First-principles data

α-cristobalite SiO2(101) with 4.9 single silanols per nm², band of the O-H stretch of weakly hydrogen-bonded OH bonded to Si (one mode per cell) at the reacting site after the step O-Ru(C5H5)(CO)2* + H2O → O-Ru(OH)(CO)2* + CpH (earlier: RuCpEt(CO)2 binds at O-H and loses Et as C2H6), 1.6 nm² cell by PBEsol (remark: not checked against measurements; the product may have lower forms) => infrared band strength per cell for out-of-plane polarisation 11 km/mol
Ru(0001) with no preadsorbed species, band of the symmetric C-H stretch of CH3 bonded to three Ru (one mode per cell) at the reacting site after the step NMe2* → NMe* + CH3* (earlier: NMe2 is adsorbed alone), in-plane cell area of 1.0 nm² by PBEsol (remark: not checked against measurements; the product may have lower forms) => infrared band strength per cell for out-of-plane polarisation 0.0 km/mol